{"formula": "Ni4SnAs3", "sg": "Imm2", "xc": "r²SCAN", "Ni 3d partial density of states at the Fermi level per eV per Ni atom": 0.42, "Sn 5s partial density of states at the Fermi level per eV per Sn atom": 0.080, "Sn 5p partial density of states at the Fermi level per eV per Sn atom": 0.24, "As 4s partial density of states at the Fermi level per eV per As atom": 0.055, "As 4p partial density of states at the Fermi level per eV per As atom": 0.32}
{"formula": "C14H10BrMnN2O3S", "sg": "P-1", "xc": "r²SCAN+rVV10", "energy separation ΔE to the next valence band [eV]": 0.00}
{"formula": "Ru2TiGa", "sg": "P4/mmm", "xc": "r²SCAN", "400–700 nm absorption cross section per volume of a sphere in water in the small-particle limit [μm²/μm³]": 7.1, "700–1350 nm absorption cross section per volume of a sphere in water in the small-particle limit [μm²/μm³]": 5.9}
{"formula": "Ba2IrAuC", "sg": "P4/mmm", "xc": "r²SCAN", "R(450 nm) [%]": 29, "R(550 nm) [%]": 42, "R(633 nm) [%]": 46, "R(650 nm) [%]": 46}
{"formula": "Cs2Sc2HfTe6", "sg": "C2/m", "xc": "r²SCAN+rVV10", "Sc NQCC (absolute value) [MHz]": 3.51, "highest Sc NQR frequency [MHz]": 0.753, "Vzz(Hf) [×10²¹ V/m²]": -3.47, "asymmetry parameter of the electric field gradient at Hf": 0.25, "Hf NQCC (absolute value) [MHz]": 283, "highest Hf NQR frequency [MHz]": 60.2}
{"formula": "Sr6Ga2Al", "sg": "Immm", "xc": "r²SCAN", "bare plasma frequency ωpl [eV]": 1.99, "root-mean-square Fermi velocity [×10⁵ m/s]": 2.82, "electrical resistivity times electron MFP [×10⁻¹⁶ Ω m²]": 41.8, "ωp,min [eV]": 1.45, "largest principal value of ωp [eV]": 2.58, "resistivity–mean free path product along the best axis [×10⁻¹⁶ Ω m²]": 33.2}
{"formula": "Zr3Ni4", "sg": "R-3", "xc": "r²SCAN", "atomic volume [A^3/atom]": 15}
{"formula": "Pa2PuS3", "sg": "C2/m", "xc": "r²SCAN", "magnitude of the Pa spin magnetic moment with spin-orbit coupling [μ_B]": 0.51, "magnitude of the Pu spin magnetic moment with spin-orbit coupling [μ_B]": 4.61}
{"formula": "NbO2I", "sg": "Pnma", "xc": "r²SCAN+rVV10", "bulk modulus [GPa]": 46}
{"formula": "CrTi3Te6", "sg": "R-3", "xc": "r²SCAN", "volume dependence of the magnetic moment, ∂ln m/∂ln V": 0.29, "bulk modulus [GPa]": 42.9}
{"formula": "K11Cd2Sb5", "sg": "P-1", "xc": "HSE", "computed band-gap energy [eV]": 1.2}
{"formula": "Zr3CuZn2", "sg": "P4/mmm", "xc": "r²SCAN", "Zr 4d electron count per atom (filled states)": 3.4, "occupied Zr 4d band centre relative to EF [eV]": -1.70, "Cu 3d electron count per atom (filled states)": 9.6, "occupied Cu 3d band centre relative to EF [eV]": -3.21, "Zn 3d electron count per atom (filled states)": 9.9, "occupied Zn 3d band centre relative to EF [eV]": -7.24}